DFT results

## Ga$_2$O$_3$ in the amorphous state, Ga atom (neighbours O at 1.81, 1.86, 1.88 and 1.96 Å; nearest metal Ga at 3.17 Å; 2.65 Å from the defect) at interstitial H (charge +1; as a hydroxyl; nearest metals Ga at 2.3 Å, Ga at 2.6 Å, Ga at 2.7 Å, Ga at 2.8 Å and Ga at 2.9 Å)
LAK ΔSCF on r2SCAN geometries results
remark: not checked against measurements; a learned potential made the glass; includes a lasting rearrangement of the glass; without the cell's charged background, about 0.2 eV higher per unit of positive charge
E$_B$(Ga 2p) − ⟨E$_B$(Ga 2p, defect-free film)⟩: 0.70 eV

## InGaZnO$_4$ in the amorphous state, Ga atom (neighbours O at 1.82, 1.90, 1.93 and 2.16 Å; H at 1.79 Å; nearest metal Zn at 2.99 Å; 1.79 Å from the defect) at an O vacancy holding one H (charge +1; as H on metal; the missing O was bonded to 1 In, 2 Ga and 1 Zn; nearest metals Ga at 1.9 Å, Zn at 2.1 Å, In at 2.3 Å, Ga at 2.5 Å and Ga at 2.9 Å)
LAK ΔSCF on r2SCAN geometries results
remark: not checked against measurements; a learned potential made the glass; without the cell's charged background, about 0.2 eV higher per unit of positive charge
E$_B$(Ga 2p) − ⟨E$_B$(Ga 2p, defect-free film)⟩: 0.21 eV

## amorphous In-Ga-Zn-O (In:Ga:Zn = 1:3:2), Ga atom (with a share of the trapped electrons; neighbours O at 1.90, 1.91 and 1.95 Å; nearest metal Zn at 2.36 Å; 3.81 Å from the defect) at an O vacancy holding one H (charge -1; as H on metal; the missing O was bonded to 2 In, 1 Ga and 1 Zn; nearest metals Ga at 1.8 Å, In at 1.9 Å, Zn at 2.6 Å, In at 3.0 Å and Ga at 3.6 Å)
r2SCAN ΔSCF results
remark: not checked against measurements; a learned potential made the glass; it may ionize in a larger cell; metals trap two of the electrons, and in HSE06 such forms are almost never as stable as charge +1; without the cell's charged background, about 0.2 eV higher per unit of positive charge
E$_B$(Ga 2p) − ⟨E$_B$(Ga 2p, defect-free film)⟩: -1.29 eV